First-principles data

r²SCAN+rVV10 predicts that the band of the skeletal bend at CH bonded to two C and Ir (mixed with the antisymmetric Ir-C stretch of CH bonded to two C and Ir; skeletal bend at Ir bonded to four C and O; the 4th highest in wavenumber of 4 such; one mode per cell) at the reacting site after the step O-H* + Ir(MeCp)(chd) → O-Ir(chd)* + MeCpH (chd = 1,3-cyclohexadiene) on hydroxylated α-cristobalite SiO2(101) (single silanols, 4.9 OH/nm²) (supercell cross-section 1.6 nm²) (remark: the product may have lower forms) has a relative weight of the specified vibration in the band of 40 %.
r²SCAN+rVV10 predicts that the band of the bend of NH bonded to Hf and Si (mixed with the N-C stretch of CH3 bonded to N; 2 modes per cell) at the reacting site after the step N-H* + Hf(NEtMe)4 → N-Hf(NEtMe)3* + HNEtMe on fully passivated Si(100)-2×1 with one NH2 on each dimer atom along one side of the row and one H on each along the other (supercell cross-section 1.2 nm²) (remark: the product may have lower forms) has a relative weight of the specified vibration in the band of 36 %.